Simulation summary

Calculations on an O dangling bond (backed by one Si) with added H near the interface of SiO2 on Si(110) (5.8 angstroms inside the SiO2 (amorphous) from interface 1) with r2SCAN (remark: one site in one model; shallow levels aren't counted; a lower structure may be missing) yield a stable charge state throughout the Si band gap of 0.00 e.
With PBEsol, we obtain for a superlattice of alternating (111) layers of rock-salt MgO and BeO (period of 2 + 1 cation planes, relaxed to zero stress, space group P1, axes apc ≤ bpc ≤ cpc) (remark: the same calculation in r2SCAN+rVV10 missed its lab check; the rock-salt cell is probably only metastable; the rock-salt cell is far from its ideal form; functionals give different space groups) a soft-mode frequency along the a axis of 390 cm-1, a frequency of the b-polarised soft phonon of 309 cm-1, a soft-mode frequency along the c axis of 401 cm-1, a fractional soft-mode contribution to ε_ion along a of 0.20, a relative contribution of the soft mode to the lattice dielectric constant along b of 0.11 and a relative weight of the soft mode in the phonon part of the permittivity (E ∥ c) of 0.16.
Calculations on a Ga atom (bonded to 4 O; 3.73 Å from the defect) at interstitial H (charge +1; as a hydroxyl; nearest metals Ga at 2.4 Å, Zn at 2.5 Å, Ga at 2.7 Å, Ga at 3.4 Å and Zn at 3.5 Å) in low-density amorphous InGaZnO4 (5.24 g/cm³) with r2SCAN (remark: such values missed their lab check; a learned potential made the glass) yield a ⁷¹Ga quadrupole coupling C_Q (eQV_zz/h) of 7.1 MHz and an EFG asymmetry parameter η of 0.46.
Calculations on the asymmetric [110] tilt grain boundary in fcc Cu with misorientation angle 55.9° and boundary planes (-1 1 11)/(-7 7 5) with LAK + Landauer transport (remark: the same calculation in r2SCAN missed its lab check; a lower structure may exist; a form of nearly equal energy has another resistance; may not be converged) yield an area-normalized resistance of 0.138 fΩ m², an average reflection probability R of 13.4 % and an area-normalized Landauer conductance of 0.9660 ×10¹⁵ S/m².
Calculations on H2* dissociation to 2 H* on Ir(111) pre-covered with 16.5 Si atoms/nm² (slab area 1.03 × 10⁻¹⁴ cm² per cell) with RPBE//rev-vdW-DF2 (remark: the surface itself rearranges; the layer has a lower arrangement that the search missed; the layer is metastable) yield a forward activation barrier from the adsorbed reactant of 0.83 eV.
Calculations on SiMe3(OMe) adsorbed on bare NiAl(110) (not dissociated, surface concentration 1.08E14 cm-2) with vdW-DF2 (remark: the same calculation in r2SCAN+rVV10 missed its lab check) yield a binding energy to the surface (negative if bound) of -0.47 eV.
With harmonic transition-state theory on optB88-vdW//rev-vdW-DF2, we obtain for the reaction (CH3)2NNH2* → CH3N(CH2)NH2* + H* on W(110) (remark: the same calculation in rev-vdW-DF2 missed its lab check on barriers) a log10 kf(200 °C) in s⁻¹ of 7.8, a log10 kf(300 °C) in s⁻¹ of 8.6, a log10 kf(400 °C) in s⁻¹ of 9.2, a base-10 logarithm of the per-site reverse rate constant in s⁻¹ at 300 °C and unit coverages of 1.3 and a log10 of the fraction of gas-phase collisions with the surface that lead to reaction at 300 °C of 0.0.
With r2SCAN+rVV10, we obtain for wurtzite AlN doped with 8.33% Gd on the cation sites (zero pressure, one Al44Gd4N48 SQS) (remark: not checked against measurements) a lattice constant a of 3.169 angstrom and a unit-cell parameter c of 5.035 angstrom.
Calculations on V_Si in silicon-I (charge -1, spin 1/2, about C2v symmetry, nucleus: Si with 4 Si at 2.35 to 2.36 Å, 3.99 Å from the atom with the most spin, mean of 4 alike) with HSE06 (remark: not the lowest state that a search found; the ground state is unsure; the isotropic part lacks core polarization) yield a weakest principal silicon-29 hyperfine coupling of -9.47 MHz, a ²⁹Si principal hyperfine coupling constant (intermediate in magnitude) of -9.74 MHz and a largest-magnitude principal value of the ²⁹Si hyperfine tensor of -16.1 MHz.
Calculations on the first-order saddle point along the gas-phase silylation pathway from MoCl5 + SiH4 to Mo(SiH3)Cl4 + HCl (reaction path with 2S+1 = 2) with ωB97X-V yield a breaking molybdenum–chlorine bond distance of 2.63 angstrom, a Mayer bond order of the breaking Mo–Cl bond of 0.62, a breaking hydrogen–silicon bond distance of 1.77 angstrom, a Mayer bond order of the breaking H–Si bond of 0.27, a Mo···Si separation in the nascent bond of 2.78 angstrom and a Mayer bond order (MBO) of the Mo–Si bond being formed of 0.63.
With rev-vdW-DF2//r2SCAN+rVV10, we obtain for the reaction O-[C3H9Si]* + Ru(EtCp)(NC4H4) → O-Ru(NC4H4)* + [C3H9Si]EtCp (Ru(EtCp)(NC4H4) = (ethylcyclopentadienyl)(pyrrolyl)ruthenium) at a full inhibitor layer of (dimethylamino)trimethylsilane (bound by SiMe3(NMe2) + H* → SiC3H9* + C2H7N; 0.7 per nm²) on amorphous SiO2 with a methylated surface, used as a model of SiOCH, having 2.8 Si-CH3 and 1.4 OH per square nanometer (1.45 nm² of surface per supercell) (remark: not checked against measurements; a higher saddle may lie on the way; from a constrained structure, not a true saddle; one patch of a glass that a learned potential made; the slab may have a lower form) an apparent activation energy relative to the separated reactants of 3.85 eV and a ΔE‡ (from the adsorbed state) of 4.46 eV.
Calculations on Al(CH3CH(CH2)CH3)2(ad) + RhF6(ad) → Al(CH3CH(CH2)CH3)2F(ad) + RhF5(ad) on RhAl(110) (Al/Rh-terminated) with optB88-vdW//rev-vdW-DF2 (remark: this method puts whole depositions too far uphill) yield a ΔE_rxn (species adsorbed separately) of -4.08 eV.
With ωB97X-D3(BJ), we obtain for the gas-phase silylation TiCpCl3 + SiH4 → Ti(SiH3)CpCl2 + HCl a distance between the newly bonded Ti and Si atoms in the first product of 2.51 angstrom, a Mayer bond order of the first product's new titanium–silicon bond of 0.91, a first product's Hirshfeld charge on titanium of 0.27 e, a H-Cl bond length in the second product (bond formed by the reaction) of 1.28 angstrom and a H–Cl Mayer bond order in the second product (new bond) of 0.99.
With LDA on rescaled PBEsol geometries, we obtain for the close-packed steps (A and B in turn) on the (0001) surface of Ti in P63/mmc (unreconstructed, one layer high, from the vicinal (01-19) surface with terraces 11.3 Å wide, mean of two alternating steps) (remark: such dipoles came out smaller than the few measured ones) a step dipole moment per repeat unit (positive when it reduces the work function) of 0.361 D.
Calculations on the reaction N-H* + Mo(NtBu)2(NMe2)2 → N-Mo(NtBu)2(NMe2)* + HNMe2 (Mo(NtBu)2(NMe2)2 = bis(tert-butylimido)bis(dimethylamido)molybdenum) at a full inhibitor layer of butanal (bound by butanal → C4H8O*; 0.9 per nm²) on amorphous Si3N4 with 4.3 NH2 and 4.3 NH per 100 Å² of surface (supercell area 1.16 nm², p_gas = 10 Pa) with transition-state theory on r2SCAN+rVV10 (remark: not checked against measurements; its edge-sharing tetrahedra may be unusually reactive; one patch of a glass that a learned potential made; the slab has a lower form; with estimated vibrations) yield a log10(k_−1/s⁻¹) for the reverse step at 250 °C of 8.3 and a log10 of the reactive sticking coefficient at 250 °C of -4.9.
Calculations on gas-phase dissociative attachment (e + V(SH)4 → SH + V(SH)3⁻) with B2GP-PLYP-D3(BJ)//ωB97X-D3(BJ) (remark: not checked against measurements) yield a thermochemical threshold at 0 K of 0.71 eV.
With HSE06 + Boltzmann transport with a constant mean free path, we obtain for orthorhombic LiSr2Ge3 in Pnnm, no. 58 (at the r2SCAN equilibrium geometry, lattice constants ordered c < a < b) (remark: the same calculation in r2SCAN missed its lab check; so anisotropic that a polycrystal's value can lie far from the mean; numerically unsure, as it hardly conducts in one direction) an ordinary low-field Hall coefficient RH for B ∥ a at 295 K (negative for electrons) of 1.97 ×10⁻¹⁰ m³/C, a low-field Hall coefficient R0 for H ∥ b at T = 295 K of 16.3 ×10⁻¹⁰ m³/C, an initial slope dρ_H/dB of the ordinary Hall resistivity at 295 K for B ∥ c (negative if electron-like) of 25.5 ×10⁻¹⁰ m³/C and an orientationally averaged weak-field ordinary Hall coefficient at 295 K of 14.6 ×10⁻¹⁰ m³/C.
Calculations on WF6 adsorbed on a full inhibitor layer of acetic acid (bound by AcOH + OH* → C2H3O2* + H2O; 5.4 per nm²) on a-Al2O3 with an OH site density of 7.2 sites/nm² (supercell area 1.11 nm², p_gas = 10 Pa) with transition-state theory on optB88-vdW//r2SCAN+rVV10 (remark: not checked against measurements; one patch of a glass that a learned potential made; the reference layer relaxed to a lower form; the slab has a lower form; with estimated vibrations) yield a base-10 logarithm of the equilibrium fractional coverage of the intact adsorbate at 400 °C, without reactions of -11.1.
Calculations on wurtzite GaN ((0001) film at +1% biaxial strain) with r2SCAN+rVV10 (remark: this method missed its lab check) yield a high-frequency relative permittivity ε∞ perpendicular to c of 5.47 and an ε∞ parallel to c of 5.55.
With rev-vdW-DF2, we obtain for the reaction 6 Mo(s) + AlH3(N(CH3)3)(g) → 3 Mo2C(s) + AlN(s) + 6 H2(g) (remark: this method missed its lab check, putting depositions too far uphill) a reaction energy (electronic) of -3.46 eV, a reaction free energy at 200 °C with each gas at 1 bar of -7.13 eV, a reaction free energy at 300 °C with each gas at 1 bar of -7.68 eV and a reaction free energy at 400 °C with each gas at 1 bar of -8.24 eV.
Calculations on a free-standing (110) film of 8 cation layers cut from monoclinic (P21/c) HfO2 (with 4 H2O taken up on each face per 38 Å² cell) with one-shot HSE06 on r2SCAN+rVV10 orbitals and geometries (remark: not checked against measurements) yield an E_rel w.r.t. monoclinic P21/c bulk and H2O(g) at 0 K of -138.5 meV per cation.
With r2SCAN+rVV10, we obtain for the reaction Ca(hfac)2* → Ca vacancy + Ca(hfac)2(g) at a top Ca atom (originally bonded to 7 F) on CaF2(111) slab (periodic surface cell, 1.52 nm² in area) (remark: not checked against measurements) an E_des(etch product) of 4.99 eV.
Calculations on (Zn, W)-codoped w-GaN with Zn on 25% and W on 8.33% of cation sites (cell and ions relaxed to zero stress, one Ga32Zn12W4N48 SQS cell, single ferroelectric domain) with r2SCAN (remark: not checked against measurements; the gap is narrow, which makes responses unsure) yield an elastic modulus C11 of 285 GPa, an elastic modulus C12 of 116 GPa, an elastic modulus C13 of 92 GPa, an elastic modulus C33 of 314 GPa and an elastic modulus C44 of 75 GPa.
With r2SCAN-D4//PBE0-D3(BJ), we obtain for the gas-phase reaction Sc(acac)3 + H2O → Sc(OH)(acac)2 + Hacac (acac: acetylacetonato) (remark: not checked against measurements) a reaction enthalpy ΔHr at T = 298 K of 79.3 kJ mol⁻¹.
With RPBE on rescaled rev-vdW-DF2 geometries, we obtain for Cl-doped Mo(100) (one substitutional dopant, site 3.0 Å below the surface) (remark: the same calculation in rev-vdW-DF2 missed its lab check on pure metals) a reaction energy for substituting Cl for Mo, consuming HCl(g) and yielding ½ H2(g) and Mo(s) of 4.02 eV and an E_segr from a like site at 4.6 Å depth to this site (negative if exothermic) of -0.67 eV.
Calculations on HF2⁻ attack on a Si(OSiH3)3-OSiH3 cluster representing SiO2 with Si–O bond rupture in aqueous medium (with 3 extra explicit water molecules and 1 M etchant, via an associative route) with PBE0-D3(BJ)/SMD//B3LYP-D4 (remark: this method missed its lab check; the vibrations don't confirm a saddle) yield a G(TS2) − G(separated reactants) for H transfer at 25 °C of 53.0 kJ mol⁻¹.
With RPBE on r2SCAN geometries, we obtain for Si interstitial in a-Cu50Ta50 (relaxed from the largest voids, site-averaged) (remark: not checked against measurements; a learned potential made the glass) an insertion energy relative to bulk Si of -0.60 eV.
With CCSD(T)//PBE0-D3(BJ), we obtain for the gas-phase reaction SiMe2F2 → SiMe2F + F a bond strength as the dissociation enthalpy at T = 298 K of 683.0 kJ mol⁻¹.
Calculations on CoCp(CO)2 adsorbed on bare TiN(100) (not dissociated, surface concentration 0.86E14 cm-2) with rev-vdW-DF2 (remark: the same calculation in r2SCAN+rVV10 missed its lab check; partly dissociated, with a bond stretched by over 18%) yield a binding energy to the surface (negative if bound) of -1.52 eV.
With scalar-relativistic r2SCAN, we obtain for an isolated pair of neutral P and Se atoms (lowest electronic state found, positive if the Se end is positive) a net electric dipole at a pair distance of 0.2 Å of -0.12 D, a net electric dipole at a pair distance of 0.25 Å of -0.29 D, a net electric dipole at a pair distance of 0.3 Å of -3.90 D, a net electric dipole at a pair distance of 0.35 Å of -0.90 D, a net electric dipole at a pair distance of 0.4 Å of -1.08 D and a net electric dipole at a pair distance of 0.45 Å of -1.10 D.
Calculations on the gas-phase ion-pair formation e⁻ + SnH(OMe) → Sn(OMe)⁺ + H⁻ + e⁻ with B2GP-PLYP-D3(BJ)//ωB97X-D3(BJ) (remark: not checked against measurements) yield a thermochemical threshold at 0 K of 8.41 eV.
With LAK on r2SCAN geometries, we obtain for an O atom (bonded to 1 In, 1 Ga and 1 Zn; 3.43 Å from the defect) at an O vacancy holding one H (charge -1; as H on metal; the missing O was bonded to 2 In and 1 Ga; nearest metals Ga at 1.6 Å, In at 1.9 Å, In at 2.3 Å, In at 3.2 Å and Zn at 3.3 Å) in amorphous multicomponent oxide with In, Ga and Zn cations in a mole ratio of 1:2:1 (remark: such values missed their lab check; a learned potential made the glass; metals trap two of the electrons, and in HSE06 such forms are almost never as stable as charge +1) a C_Q (e²qQ/h) of ¹⁷O of 4.83 MHz.